Simulation summary

chalcopyrite ZnSiP2 (I-42d), Na substituting for Zn, 1 in 8 by WC (remark: doubtful: it includes the strain energy of another functional's geometry) -> substitution energy 1.98 eV
La5Ga2 (C2/c, monoclinic) by PET-OMat-S (machine-learned potential) (remark: doubtful: it relaxed to a cell whose proportions differ from the given one's by over 8%) -> ΔEf -0.32 eV/atom
Cr4AgZnS8 (F-43m, cubic), vanadium dopant on a Cr site, doped with 12.5% vanadium by PBEsol+DMFT -> highest long-lived on-site d-electron moment in the paramagnetic (PM) phase 3.051 μB, max. instantaneous d moment 3.283 μB
(110) ordered Hf0.5Zr1.5Au surface (P4mm, tetragonal), slab thickness = 6.9 Å by DFT-PBEsol -> density of electronic states g(E) within roughly 0.2 eV on either side of the Fermi level 1.514 states/eV per atom
Ga2NP (R3m, rhombohedral), Si dopant on a Ga site (Si_Ga) (next to 4 N), site fraction 1/16 by DFT (r2SCAN) -> substitution energy 0.19 eV
CrSCl (P3m1, trigonal), isolated sheet, 2 ML by rVV10 (remark: doubtful) -> IP 6.44 eV
alpha-MgCl2, isolated sheet, 2 ML by DFT (LDA) -> IP 8.59 eV
Sr2HgPBi (P21/m), neutral Sr vacancy (3-fold site), 30-atom cell by DFT (r2SCAN) -> average outward relaxation of the first-neighbor shell around the defect 0.138 Å, largest displacement of a host atom 0.238 Å
Sr2Pd4InGa (C2/c) by DFT (LDA) (remark: doubtful: it includes the strain energy of another functional's geometry) -> ΔE_mix vs. Pmmn SrPd2In and Pmmn SrPd2Ga 1.311 meV/atom
Hf2Pt2S3Se5 (Cm) by PET-OMat-S+D3(BJ) (machine-learned potential) -> lowest Γ-point phonon frequency excluding acoustic modes (imaginary reported as negative) 58.83 1/cm
InGaO2 (R-3m), (10-10) surface, 3.5 Å film by DFT-PBEsol -> vacuum work function 5.19 eV
(100) InGa2As3 surface (C2, monoclinic), slab thickness = 18.4 Å by r²SCAN+D3(BJ)-ATM -> surface energy per unit area 0.76 J m⁻²
Mg2Pd10Al3Ga (Amm2, orthorhombic) by PET-OMat-S (machine-learned potential) -> shear sound speed (polycrystalline) 2.408 km s⁻¹, elastic Debye temperature θD 324.9 K
Ca3UO6 (R-3, rhombohedral), neutral H in an interstitial position (H_i), 40-site supercell, all Δμ = 0 relative to the elemental phases by DFT (r2SCAN) (remark: doubtful: it includes the strain energy of another functional's geometry) -> defect formation energy 0.29 eV
CdAl4Sb4S (R3m, rhombohedral) by SevenNet-0 (machine-learned potential) -> bulk modulus K 48 GPa
ζ-Nb2O5, Ga dopant on a Nb site (Ga_Nb), site fraction 1/8 by r²SCAN+rVV10 (remark: doubtful) -> calculated largest gap near EF 1.507 eV; vs measured: Nb2O5 (phase not stated): band gap 3.4 eV (n-type)
(100) BaSrMgAs2 surface (Cmc21, orthorhombic), slab thickness = 9.0 Å by hybrid DFT (HSE06) -> calculated band gap 1.11 eV
Ca2Mg3Pd (R-3m, rhombohedral), Zn dopant on a Mg site (Zn_Mg), doped with 16.7% zinc by AM05 -> density of electronic states g(E) within roughly 0.4 eV on either side of the Fermi level 0.616 states/eV per atom
(101) BaMgAu surface (P4/nmm, tetragonal), slab thickness = 11.9 Å by vdW-DF3-opt1 -> density of electronic states g(E) within roughly 0.2 eV on either side of the Fermi level 0.801 states/eV per atom
Rb2PdO2 (Cmc21, orthorhombic) by WC (remark: doubtful: it includes the strain energy of another functional's geometry) -> ΔEf -1.13 eV/atom
AlTe (C2/m, monoclinic), isolated sheet, 1 layer thick by vdW-DF-cx -> IP 4.94 eV
Ti2MoCo (Fm-3m, cubic) by DFT (LDA) -> density of electronic states g(E) within roughly 0.4 eV on either side of the Fermi level 0.948 states/eV per atom
Ca2Mg3Zn (R-3m), neutral Mg vacancy, 24-atom cell by DFT (r2SCAN) -> density of electronic states g(E) within roughly 0.4 eV on either side of the Fermi level 0.616 states/eV per atom
(11-20) BaSrMgPd surface (R3m, rhombohedral), slab thickness = 4.6 Å by DFT-PBEsol -> vacuum work function 2.52 eV